First-principles data

[GGA-PBEsol] H-passivated Si(100)-2×1 surface made up of H–Si–Si–H dimers, band of the bend of SiH bonded to three Si (12 modes per cell) at the reacting site before the step Si-H* + Ru(EtCp)(dmpd) → Si-Ru(EtCp)* + Hdmpd (dmpd = 2,4-dimethylpentadienyl), 1.2 nm² supercell (remark: not checked against measurements; rough, from few k-points): infrared intensity (per cell, summed over both in-plane directions) = 3500 km/mol
[r²SCAN] TaC (Fm3̄m, No. 225), sheared along [112̄] on (111), cell otherwise free to relax (remark: not checked against measurements; in r2SCAN an instability sets in before the peak): engineering shear strain at the peak stress = 49 %
[r²SCAN] cubic Y₂O₃, complex of Y-site Si and Y-site Al (Si_Y–Al_Y), charge +1, C1 symmetry, local vibrational mode: the highest of 5, mainly a stretch of O-Si: share of the mode's kinetic energy (on an O 1.66 Å from the defect's Si) = 0.46, share of the mode's kinetic energy (on the defect's Si) = 0.45, share of the mode's kinetic energy (on an O 1.69 Å from the defect's Si) = 0.05, angle of the motion from a ⟨110⟩ direction (for the defect's Si) = 14 degrees
[PBE0-D3(BJ)//ωB97X-D3(BJ)] gas-phase dissociation YCp2H → YCp2 + H (remark: not checked against measurements): bond dissociation energy at 0 K = 3.04 eV
[r2SCAN+rVV10] Pca2₁ Hf₀.₅Zr₀.₅O₂ with 6.25% Mg on cation sites, compensated by vacancies on 3.12% of O sites, εxx = εyy = -2% referred to the polar phase's (001) plane, this phase's own lowest-energy orientation, one SQS realization, Hf₁₅Zr₁₅Mg₂O₆₂: effective coordination number of O = 3.4, mean bond length of O = 2.124 Å
[r2SCAN on HSE06 geometries] Ge-I, Ga-vacancy complex (V_Ge–Ga_Ge), at the measured lattice, charge 0, spin 1/2, about Cs symmetry, nucleus: Ge with 4 Ge at 2.45 to 2.48 Å, 5.91 Å from the atom with the most spin, mean of 2 alike (remark: sensitive to the k-mesh; rough, as it's sensitive to the k-mesh; the isotropic part lacks core polarization): isotropic ⁷³Ge hyperfine coupling a = -17.8 MHz, axial ⁷³Ge hyperfine coupling b (A∥ = a + 2b) = -1.43 MHz
[PBE0-D3(BJ)/SMD//B3LYP-D4] aqueous cleavage of the Si-N bond of Si(SiH3)3-NHSiH3 (a cluster model of silicon-rich nitride) by water, microsolvated by 3 additional waters, in pure water, associative channel (remark: this method missed its lab check): Gibbs energy of the reactant complex relative to the separated reactants (25 °C) = 19.0 kJ/mol, Gibbs energy of the intermediate relative to the separated reactants (adduct, 25 °C) = 95.0 kJ/mol, Gibbs energy of the product complex relative to the separated reactants (25 °C) = -3.4 kJ/mol
[HSE] triclinic Ge₄Se₃S (#2), gadolinium substitutional on germanium, ordered alloy, 2i site coordinated by 1 S and 2 Se, average bond length 2.53 Å, elemental reservoirs (remark: the guest's 4f shell is frozen; not checked against measurements): formation energy with Fermi level in mid gap = -3.83 eV, most stable charge with Fermi level in mid gap = 1 e, formation energy with Fermi level at valence band top (charge +1) = -4.57 eV